formula, symmetry, system, method, remark, local magnetic moment on the solute atom [μB], "difference in total spin moment between the defective and perfect supercells, M(defect) − M(perfect) [μB]"
hcp Co, -, "substitutional Ag impurity next to a single vacancy, minimum-energy geometry along the jump path", DFT (PBEsol), -, 0.1, -2.9
fcc Cu, -, "substitutional Cr impurity next to a single vacancy, minimum-energy geometry along the jump path", r2SCAN meta-GGA, -, 3.5, 4.3
α-Ti, -, substitutional vanadium impurity, DFT (PBEsol), -, 0.0, 0.0
bcc Fe, Im-3m, substitutional vanadium impurity, RPBE, -, -1.3, -3.2
bcc Ta, -, substitutional Cr impurity, DFT (PBEsol), -, 0.0, 0.0
face-centered cubic Ir, -, substitutional Mn impurity, DFT (PBEsol), -, 2.3, 1.8
cubic Ni, Fm-3m, substitutional Ge impurity, DFT (PBEsol), -, 0.0, -2.8
alpha-Al, -, substitutional Fe impurity, DFT (PBEsol), -, 0.2, 0.2
cubic Ag, Fm-3m, "substitutional Ru impurity next to a single vacancy, minimum-energy geometry along the jump path", r2SCAN meta-GGA, -, 1.7, 1.7
body-centered cubic Mo, -, substitutional Cr impurity, DFT (PBEsol), -, 0.0, 0.0
theta-TaN, -, "O atom occupying a N lattice site next to a vacancy on the N sublattice, minimum-energy geometry along the jump path", RPBE, not checked against measurements, 0.0, 1.2
Au, Fm-3m, "vanadium (V, which isn't a vacancy) on Au's site", RPBE, -, 2.5, 3.3